Calculated properties

molybdenum trisulphide (space group P21/m, monoclinic), (1 0 0) surface plane by r²SCAN+rVV10 → specific surface energy 0.23 J/m^2
Al4HfCSe6 (space group F-43m, cubic), (2 1 0) surface plane by r2SCAN (remark: perhaps lowered by a distortion) → specific surface energy 0.71 J/m^2
Al2TeO6 (space group P-31m, trigonal), (11-22) surface plane by r2SCAN → specific surface energy 1.83 J/m^2
Sc2Os (space group Pnma, orthorhombic), (2 0 1) surface plane by r2SCAN → specific surface energy 1.34 J/m^2
W6OBr3Cl7 (space group R32, rhombohedral), (10-17) surface plane by r²SCAN+rVV10 (remark: perhaps lowered by a distortion) → specific surface energy 1.08 J/m^2
Au2Ti6N5 (space group R-3m, rhombohedral), (0001) surface plane by r2SCAN → specific surface energy 0.98 J/m^2
Hf3Ti3Os8Sn2 (space group Pm-3m), (210) surface by r²SCAN+rVV10 → specific surface energy 3.20 J/m^2
CaYGaGeO6 (space group Pm, monoclinic), (0 1 1) surface plane by r2SCAN → specific surface energy 1.48 J/m^2
MgCdS2 (space group Pna21), (320) surface by r2SCAN → specific surface energy 0.54 J/m^2
RbFe(CO3)2 (space group R3, rhombohedral), (01-15) surface plane by r²SCAN+U+rVV10 → specific surface energy 0.44 J/m^2
PbHgS2 (space group R-3m, rhombohedral), (11-23) surface plane by r²SCAN+rVV10 (remark: perhaps lowered by a distortion) → specific surface energy 0.38 J/m^2
AgZn2GaO4 (space group I-42m), (102) surface by r2SCAN → specific surface energy 1.07 J/m^2
TaBe (space group Cmcm, orthorhombic), (0 2 1) surface plane by r2SCAN → specific surface energy 3.14 J/m^2
LiCuSnTe2 (space group Pnma, orthorhombic), (1 0 1) surface plane by r²SCAN+rVV10 → specific surface energy 0.31 J/m^2
Mg2TaBO6 (space group Pnma, orthorhombic), (0 3 1) surface plane by r2SCAN → specific surface energy 1.27 J/m^2
TlBi11O6F24 (space group P1, triclinic), (1 0 -1) surface plane by r²SCAN+rVV10 → specific surface energy 0.51 J/m^2
stillwellite-type BaBAsO5, (01-12) surface plane by r2SCAN → specific surface energy 0.70 J/m^2
MnSn (space group Pnma, orthorhombic), (2 1 0) surface plane by r2SCAN → specific surface energy 0.65 J/m^2
Ta5CN4 (space group Amm2, orthorhombic), (0 7 1) surface plane by r2SCAN → specific surface energy 3.12 J/m^2
Ti3GeO8 (space group P-4m2, tetragonal), (1 0 1) surface plane by r2SCAN → specific surface energy 0.83 J/m^2
Sr2CoNbO6 (space group Fm-3m, cubic), (3 1 1) surface plane, non-spin-polarized by r²SCAN+U (remark: may be polar) → specific surface energy 2.13 J/m^2
Ir3CuGa6 (space group P3m1, trigonal), (10-10) surface plane by r2SCAN → specific surface energy 1.21 J/m^2
Tl11AuPa4F32 (space group P1), (110) surface by r2SCAN (remark: perhaps lowered by a distortion) → specific surface energy 0.19 J/m^2
AcTcGe3 (space group Pm-3n, cubic), (2 1 0) surface plane by r2SCAN → specific surface energy 1.06 J/m^2
SrPd2As2 (space group I4/mmm, tetragonal), (1 1 2) surface plane by r2SCAN → specific surface energy 0.69 J/m^2
Ba2Nb4O7 (space group I4/mmm, tetragonal), (0 0 1) surface plane by r2SCAN → specific surface energy 0.61 J/m^2
ZrSnS3 (space group Pnma, orthorhombic), (0 0 1) surface plane by r²SCAN+rVV10 → specific surface energy 0.22 J/m^2
Li2NbF6 (space group P-31m, trigonal), (20-21) surface plane by r2SCAN → specific surface energy 0.39 J/m^2
CaAu (space group Cmcm, orthorhombic), (1 0 1) surface plane by r2SCAN → specific surface energy 0.70 J/m^2
chalcopyrite AgGaSe2 (space group I-42d), (101) surface by r2SCAN → specific surface energy 0.36 J/m^2
NbReO6 (space group P-421m, tetragonal), (0 0 1) surface plane by r²SCAN+rVV10 → specific surface energy 0.18 J/m^2
copper metavanadate (space group P21/c, monoclinic), (1 0 2) surface plane by r2SCAN → specific surface energy 0.52 J/m^2